Formula, Space group, Case, Method, Remark, Formation energy with Fermi level in mid gap [eV]
Mg3HgTe4, P-43m, "Li on Mg's site, in the growth that favours it most", r2SCAN+rVV10 with HSE06 band edges, -, 0.43
Zn2MoO4(TeO3), P21, "Mo on the Te site, defect formation energy minimized over growth conditions", r2SCAN with HSE06 band edges, -, 1.82
InSbS, C2/m, "N atom occupying a S lattice site, defect formation energy minimized over growth conditions", r2SCAN+rVV10 with HSE06 band edges, -, 2.57
orthorhombic copper cadmium germanium selenide, -, "Cu on the Cd site, defect formation energy minimized over growth conditions", r2SCAN with HSE06 band edges, -, 0.32
ordered InAs0.25P0.75, Amm2, "C atom occupying a P lattice site, 4d site at (0, 0.25, 0.62), at the chemical potential limit giving the lowest defect formation energy", r2SCAN+rVV10 with HSE06 band edges, -, 2.45
YInF6, Fm-3m, "Sn on In's site, in the growth that favours it most", r2SCAN with HSE06 band edges, -, -0.87
barium zinc pyrophosphate (BaZnP2O7), P-1, "F atom occupying an O lattice site, Wyckoff 2i, x = 0.3, y = 0.65, z = 0.43, growth conditions giving the defect its lowest formation energy", r2SCAN with HSE06 band edges, -, 0.58
SrIn2S4, Fddd, "S vacancy, site 32h at 0.0 0.09 0.5, in the growth that favours it most", r2SCAN+rVV10 with HSE06 band edges, further charges may be stable, 1.34